Computed values

formula & space group & theory & computed direct band gap [eV] \\
\hline
ordered AlP0.125As0.625Sb0.25 & R3m & DFT-LDA & 0.603 \\